Simulation summary

| crystal | symmetry | method | result |
|---|---|---|---|
| Cu2CdSiSe3S | Cm | r2SCAN | r2SCAN-calculated gap in the absence of spin-orbit effects 0.92 eV |
| tetragonal Rb3TiOF5 | No. 107 | r²SCAN shifted to the HSE06 gap | direct absorption edge (α = 1 μm⁻¹) 6.31 eV; calculated optical absorption onset relative to Eg 0.08 eV; direct absorption edge (α = 10 μm⁻¹) 7.05 eV; α_direct at λ = 589 nm 0.00 per μm; theoretical maximum power conversion efficiency of a 0.5 μm thick solar cell from direct absorption 0.0 % |